Computed values

| Crystal | Symmetry | Case | Theory | γ_avg [J/m²] | Average tensile surface stress (τ_11 + τ_22)/2 [N/m] |
|---|---|---|---|---|---|
| Fe2 Ga1 Rh4 Zn1 (100) surface | P4/mmm | top layer FeRh2Zn, then FeRh2Ga and, on the other side, top layer FeRh2Ga, then FeRh2Zn | r2SCAN meta-GGA | 2.18 | 2.7 |